DFT results

Crystal; Space group; Case; Theory; E_vac − E_CBM [eV]
Rb3CrH6; Fm-3m; (110) surface, 6.2 Å film; r2SCAN+rVV10; 1.0